crystal  space group  system  functional  result
Rh2Ir7HgSn8Bi2  R-3m  -  DFT-r2SCAN  formation energy -0.2 eV atom⁻¹
La2SnO  P3121  (02-21) surface  DFT-r2SCAN  surface energy σ 0.8 J m-2
ordered Hg0.5Cd0.5F2  P4/mmm  (100) surface  r2SCAN+rVV10  surface energy σ 0.7 J m-2
SrTa2Se4  Pbcm  -  DFT-HSE06  computed Eg (direct) 1.10 eV; computed band gap including spin-orbit coupling 0.86 eV